Cr₃KCs₂Te₆ [C2/m, no. 12] was studied in GGA-PBEsol, where its B_0 equals 37 GPa.